DFT results

r2SCAN gives BaMg₂CrN₄ (space group Pmn2₁, orthorhombic) an average Ba Bader charge of 1.40 e, an average Mg Bader charge of 1.69 e, an average Cr Bader charge of 1.83 e and an average N Bader charge of -1.66 e.
r2SCAN predicts that Mg₂Bi (space group I4/mmm, tetragonal) has an average Mg Bader charge of 1.27 e and an average Bi Bader charge of -2.54 e.
r2SCAN gives Gd₂C₃ (space group I4̄3d, cubic) an average Gd Bader charge of 1.59 e and an average C Bader charge of -1.06 e.
r2SCAN gives Rb₄Ge₃B₆O₁₇ (space group Cc, monoclinic) an average Rb Bader charge of 0.90 e, an average Ge Bader charge of 2.49 e, an average B Bader charge of 2.42 e and an average O Bader charge of -1.51 e.
r2SCAN+rVV10 gives BrF (space group P212121) an average Br Bader charge of 0.56 e and an average F Bader charge of -0.56 e.
r2SCAN+rVV10 gives SrSn₃Sb₄ (space group Pnma, orthorhombic) an average Sr Bader charge of 1.39 e, an average Sn Bader charge of 0.30 e and an average Sb Bader charge of -0.57 e.
r2SCAN predicts that Zr₄Rh₇Ga₆ (space group Im3̄m, cubic) has an average Zr Bader charge of 1.75 e, an average Rh Bader charge of -0.99 e and an average Ga Bader charge of -0.01 e.
r2SCAN predicts that TiCoRhAl (space group F4̄3m, cubic) has an average Ti Bader charge of 1.46 e, an average Co Bader charge of -0.93 e, an average Rh Bader charge of -2.27 e and an average Al Bader charge of 1.74 e.
r2SCAN predicts that CaCN₂ (space group Pnma, orthorhombic) has an average Ca Bader charge of 1.60 e, an average C Bader charge of 1.71 e and an average N Bader charge of -1.66 e.
r2SCAN+U predicts that Bi2MgMnO6 (space group R3) has an average Bi Bader charge of 1.95 e, an average Mg Bader charge of 1.76 e, an average Mn Bader charge of 2.01 e and an average O Bader charge of -1.28 e.
r2SCAN+rVV10 predicts that BiSeI (space group Pnma, orthorhombic) has an average Bi Bader charge of 1.13 e, an average Se Bader charge of -0.65 e and an average I Bader charge of -0.48 e.
r2SCAN predicts that Ca₂Ni₇P₄ (space group Pmn2₁, orthorhombic) has an average Ca Bader charge of 1.37 e, an average Ni Bader charge of 0.01 e and an average P Bader charge of -0.70 e.